Computed values

| compound | system | method | remark | energy change on dissociation at 0 K [eV] |
|---|---|---|---|---|
| gas-phase dissociation W(CO)4(CNMe)⁺ → W(CO)4 + CNMe⁺ | CNMe: methyl isocyanide | ωB97M-V//ωB97X-D3(BJ) | not checked against measurements; far from the other functionals | 6.45 |
| breakup of the free negative ion CF3CHO⁻ into CF3CO and H⁻ fragments | parent molecule: trifluoroacetaldehyde | ωB97M-V//ωB97X-D3(BJ) | not checked against measurements | 3.63 |
| gas-phase dissociation Sc(OMe)3⁺ → Sc(OMe)2⁺ + OCH3 | - | ωB97M-V//ωB97X-D3(BJ) | not checked against measurements | 1.61 |
| the gas-phase dissociation Fe(CO)(NO)⁻ → Fe(CO)⁻ + NO | - | ωB97M-V//ωB97X-D3(BJ) | not checked against measurements; spin-contaminated | 2.55 |